DFT results

At the GGA-PBEsol level, the Mn_Ni substitutional defect at the (111) twin boundary of MnP-type NiSi (solute coverage 0.88 atoms/nm²) (remark: not checked against measurements; the functionals disagree on the sign) shows an energy of segregation from the same kind of site in bulk NiSi to the most stable site (negative if bound) of 0.01 eV.